Calculations on LiMgAlH6 (P321, trigonal) with the RPA on a reaction (on r2SCAN's orbitals) yield an energy to give off H2 by the RPA of 0.40 eV per molecule.
With the RPA on a reaction (on r2SCAN's orbitals), we obtain for NaGaH3 (P21/c, monoclinic) an energy to give off H2 by the RPA of 0.09 eV per molecule.
With the RPA on a reaction (on r2SCAN's orbitals), we obtain for elpasolite Na2LiAlH6 an energy to give off H2 by the RPA of 0.67 eV per molecule.
With the RPA on a reaction (on r2SCAN's orbitals), we obtain for Na3(BH4)2 (R-3m) an energy to give off H2 by the RPA of 0.54 eV per molecule.
Calculations on SrCaH4 (P21/m, monoclinic) (reaction: release_H2) with the RPA on a reaction (on r2SCAN's orbitals) yield an energy to give off H2 by the RPA of 1.92 eV per molecule.
With the RPA on a reaction (on r2SCAN's orbitals), we obtain for Cs2PtH6 (Fm-3m, cubic) an energy to give off H2 by the RPA of 0.60 eV per molecule.
Calculations on Zr5H8 (I4/m) with the RPA on a reaction (on r2SCAN's orbitals) yield an energy to give off H2 by the RPA of 1.61 eV per molecule.
With the RPA on a reaction (on r2SCAN's orbitals), we obtain for BaPtH6 (R-3m, rhombohedral) an energy to give off H2 by the RPA of 0.24 eV per molecule.